DFT results

Formula	Space group	Case	Method	Remark	Result
Hf1 S8 V2 Zr1	C2/m	-	r²SCAN	-	density of states within about 0.4 eV of the Fermi energy 0.401 states/eV per atom; spin polarization around the Fermi energy 85.21 %; maximum atom-resolved spin moment 1.223 μ_B
ordered PtS0.5Se1.5	P-3m1	V_{Se}⁰ center (site 2 of 3), cell size N_atoms = 36	GFN1-xTB (tight binding)	-	density of states within about 0.4 eV of the Fermi energy 0.347 states/eV per atom
ordered W0.75Mo0.25N	P3m1	V_{Mo}⁰ center, cell size N_atoms = 32	GGA-PBE	-	density of states within about 0.4 eV of the Fermi energy 0.581 states/eV per atom
Mo1 N2 V1	P-6m2	-	PW91	-	density of states within about 0.4 eV of the Fermi energy 0.485 states/eV per atom
Ir1 O8 Ru3	C2/m	V_{Ru}⁰ center (site 2 of 2), cell size N_atoms = 24	PBE+rVV10L	-	density of states within about 0.4 eV of the Fermi energy 0.628 states/eV per atom
NbWCN	Pmm2	under -4.5% of biaxial strain in the (010) plane (on the ordered crystal's own axes)	GGA-PBE	-	density of states within about 0.4 eV of the Fermi energy 0.144 states/eV per atom
As2 C2 Te1	-	freestanding sheet	r²SCAN	-	density of states within about 0.4 eV of the Fermi energy 0.218 states/eV per atom
N1 W1	P3m1	H_{i}⁰ center, cell size N_atoms = 36	r²SCAN	-	density of states within about 0.4 eV of the Fermi energy 0.584 states/eV per atom
C1 Cr1 N1 W1	Pmm2	vanadium on the Cr site, doped with 12.5% vanadium	r²SCAN+rVV10	-	density of states within about 0.4 eV of the Fermi energy 0.372 states/eV per atom
TaMoS3Se	P3m1	As substituting for S (site 3 of 3), 16.7% As	GGA-PBE	doubtful: the average over energy may be far from the value at the Fermi level itself, and can even change the other way	density of states within about 0.4 eV of the Fermi energy 0.375 states/eV per atom
C15 TaCo2	-	Pd_{Co} center, 1-in-16 replacement	r²SCAN+rVV10	-	density of states within about 0.4 eV of the Fermi energy 1.052 states/eV per atom; spin polarization around the Fermi energy -2.95 %; net μ_spin per cell 23.88 μ_B; maximum atom-resolved spin moment 1.571 μ_B
Ba2PtAuAs2	P-6m2	neutral Au-on-Pt antisite, 24-atom cell	PW91	-	density of states within about 0.4 eV of the Fermi energy 0.259 states/eV per atom
AlB2-type ZrB2	P6/mmm	O_{B} center, 1-in-16 replacement	optB88-vdW	-	density of states within about 0.4 eV of the Fermi energy 0.176 states/eV per atom
ordered Sn0.75Ge0.25	P-4m2	Sn_{Ge}⁰ center, biaxially strained by -1.6% in the (001) plane, cell of 32 atoms	GGA-PBE	-	density of states within about 0.4 eV of the Fermi energy 0.103 states/eV per atom
C2 Hf1 Ta1	R-3m	V_{Ta}⁰ center, cell size N_atoms = 32	SCAN	-	density of states within about 0.4 eV of the Fermi energy 0.198 states/eV per atom
As2 Br6 In1 Y3	Fmmm	-	GGA-PBEsol	-	density of states within about 0.4 eV of the Fermi energy 0.377 states/eV per atom
Ge1 Nb1 Sb1	P4/nmm	-	GGA-PBE	-	density of states within about 0.4 eV of the Fermi energy 0.262 states/eV per atom
fcc Cu	-	H_{i}⁰ center, cell size N_atoms = 27	GGA-PBE	-	density of states within about 0.4 eV of the Fermi energy 0.287 states/eV per atom
Sn2Si3	Cm	neutral O interstitial, 30-atom cell	GGA-PBE	-	density of states within about 0.4 eV of the Fermi energy 0.177 states/eV per atom
Co3S4	Fd-3m	-	DFT-LDA	-	density of states within about 0.4 eV of the Fermi energy 0.578 states/eV per atom
Pd1 Pt1 W1	Imm2	W_{Pd}⁰ center, (001) biaxial strain ε = -1.2% (indexed on the ordered crystal's axes), 27 atoms per cell	GGA-PBEsol	-	density of states within about 0.4 eV of the Fermi energy 0.579 states/eV per atom
Hf1 N4 Ti2 Zr1	I-4m2	vanadium on the Ti site (site 2 of 2), 1-in-8 replacement	GGA-PBE	-	density of states within about 0.4 eV of the Fermi energy 0.424 states/eV per atom; spin polarization around the Fermi energy 3.71 %
C1 Ge1 Si6	P3m1	-	r²SCAN	-	density of states within about 0.4 eV of the Fermi energy 0.088 states/eV per atom
Mo1 Pt2	Immm	-	GGA-PBEsol	-	density of states within about 0.4 eV of the Fermi energy 0.586 states/eV per atom
1T-PtSe2	P-3m1	Cl substituting for Se, under -2% of biaxial strain in the (0001) plane, 1 in 18	PBE+D3(BJ)	-	density of states within about 0.4 eV of the Fermi energy 0.300 states/eV per atom
Hf1 Se1 Te1	-	Cl_{Te} center in a sheet, doped with 14.3% chlorine	GGA-PBEsol	doubtful	density of states within about 0.4 eV of the Fermi energy 0.229 states/eV per atom
L21 Ni2MnSi	-	-	GGA-PBEsol	-	density of states within about 0.4 eV of the Fermi energy 0.660 states/eV per atom; spin polarization around the Fermi energy -24.26 %; maximum atom-resolved spin moment 3.195 μ_B
Al1 Cu1 Ga1 O4	Cm	-	GGA-PBE	doubtful	density of states within about 0.4 eV of the Fermi energy 0.368 states/eV per atom
WAl4	I4/m	Ta substituting for W, 1 in 5	rSCAN	-	density of states within about 0.4 eV of the Fermi energy 0.428 states/eV per atom
C3 Hf1 N3 Nb2 Zr3	P31m	-	GGA-PBE	-	density of states within about 0.4 eV of the Fermi energy 0.252 states/eV per atom; Hill shear modulus 148.2 GPa; E_Hill 371.3 GPa; maximum zone-centre vibrational frequency of the computational cell 684.2 cm^-1; enthalpy of mixing ΔH_mix from the P3m1 end members HfZrCN and NbZrCN 4.394 meV atom⁻¹
S8 Ta1 W3	Pmm2	V_{W}⁰ center (site 3 of 3), cell size N_atoms = 24	r²SCAN+D3(BJ)	-	density of states within about 0.4 eV of the Fermi energy 0.491 states/eV per atom
Al1 Ga1 N1 P1	Pmm2	-	GGA-PBE	doubtful	density of states within about 0.4 eV of the Fermi energy 0.051 states/eV per atom